Computed values

reaction Co(Me-amd)2(g) + 3/2 Al(CH3)2Cl(g) → CoAl(s) + 1/2 AlCl3(g) + 2 CH3CN(g) + 5/2 C2H2(g) + 2 HCN(g) + 7 H2(g), Me-amd: N,N'-dimethylacetamidinate; RPBE//rev-vdW-DF2 (remark: this method missed its lab check, putting depositions too far uphill); electronic reaction energy 9.53 eV; reaction free energy with each gas at 1 bar (200 °C) 0.74 eV; reaction free energy with each gas at 1 bar (300 °C) -0.71 eV; reaction free energy with each gas at 1 bar (400 °C) -2.19 eV
dissociation step *Hf(HCl)NCl2 → *HfNCl2 + *HCl on the (100) facet of HfN terminated by both Hf and N; harmonic transition-state theory on optB88-vdW//rev-vdW-DF2 (remark: the same calculation in rev-vdW-DF2 missed its lab check on barriers; freeing the products takes more than this barrier; a reactant or product has no intact minimum); log10 of the forward rate constant in s⁻¹ (200 °C) 11.9; log10 of the forward rate constant in s⁻¹ (300 °C) 12.0; log10 of the forward rate constant in s⁻¹ (400 °C) 12.1
tetragonal (P42/nmc) ZrO2 with Y on 6.25% of the cation sites and compensating vacancies on 1.56% of the O sites, clamped to the polar phase's (111) plane at 0% biaxial strain, in its own lowest orientation, one quasi-random Zr30Y2O63 cell; r²SCAN+rVV10 (remark: this method missed its lab check); energy relative to the polar Pca21 film -0.5 meV per formula unit
cleavage of hydrogen from surface-bound CH3CHCH2, with CH3CHCH and H both staying adsorbed, on tetragonal WSi2(112) terminated by silicon; RPBE//rev-vdW-DF2; activation barrier from the adsorbed reactant 1.29 eV; energy of the transition state relative to the gas-phase reactant 0.71 eV
low-density amorphous InGaZnO4 (5.53 g/cm³), Zn atom (neighbours O at 1.93, 1.99, 2.02 and 2.14 Å; nearest metal Zn at 2.71 Å; 3.87 Å from the defect) at an O vacancy holding one H (charge 0; as H on metal; the missing O was bonded to 2 In and 1 Ga; nearest metals Ga at 1.7 Å, In at 2.6 Å, Ga at 2.9 Å, Zn at 3.2 Å and Ga at 3.5 Å); LAK on r²SCAN geometries (remark: not checked against measurements; a learned potential made the glass; it may ionize in a larger cell; the isotropic part lacks core polarization; this form is never the stable one in HSE06); isotropic ⁶⁷Zn hyperfine coupling 21.2 MHz; principal ⁶⁷Zn hyperfine value (smallest in size) 19.9 MHz; principal ⁶⁷Zn hyperfine value (middle in size) 20.9 MHz; principal ⁶⁷Zn hyperfine value (largest in size) 22.7 MHz
neutral Mg atom interacting with a neutral La atom in vacuum, lowest electronic state found, head-on collision, vs. center-of-mass energy; scalar-relativistic ωB97M-V (remark: not checked against measurements); distance of closest approach (at 1 eV) 2.444 Å; distance of closest approach (at 3 eV) 2.144 Å; distance of closest approach (at 10 eV) 1.756 Å; distance of closest approach (at 30 eV) 1.431 Å; distance of closest approach (at 100 eV) 1.057 Å; distance of closest approach (at 300 eV) 0.780 Å
one Ag atom on suspended single-layer 1H-TaS2 with one O substituting for S on the upper side; rev-vdW-DF2 (remark: not checked against measurements); barrier to pass through the sheet from where it lands (from above) 3.78 eV; barrier to pass through the sheet from where it lands (from below) 3.96 eV
clean Si(100)-p(2×2) surface with asymmetric dimers, Cl atom (bonded to Si of the surface) of reacted SiH2Cl2 (split into ClH2Si (on Si) and Cl (on Si)), surface coverage 0.85 nm⁻²; HSE06 ΔSCF on r²SCAN+rVV10 geometries (remark: its lab check passed, but had no case like this; other products may be lower); core-level Cl 2p3/2 binding energy (from the vacuum level of the adsorbate-free surface, calibrated to one measured line) 204.00 eV